Simulation summary

crystal; symmetry; functional; magnitude of the valence-band spin splitting [meV]; valence-band spin-splitting constant [eV Å]; conduction-band spin splitting Δc [meV]; conduction-band spin-splitting coefficient α [eV Å]
Rb2CeBr4Cl2; C2/m; r2SCAN + SOC; 0.00; 0.00; 0.00; 0.00